We ran r²SCAN+rVV10 on the reaction O-Co(C5H5)* + NH3 → O-Co(NH2)* + CpH (co-reactant's ligand exchange; following O-H* + CoCp2 → O-Co(C5H5)* + CpH; the grafted Co is bonded to one O and one OH of the surface) on α-cristobalite SiO2(101) terminated by 4.9 non-geminal single silanol groups per nm² (1.63 nm² cell) (remark: not checked against measurements; its electronic state is in doubt; the reference surface isn't in its lowest form) and found that its adsorption energy of the reactant before it reacts (negative values mean binding) is -1.42 eV, its energy of reaction between isolated reactants and isolated products is 1.14 eV, its reaction energy at the most stable site found, from separated reactants to separated products is 0.68 eV and its ΔE_rxn from the separated reactants to the adsorbed products, prior to desorption is -0.10 eV.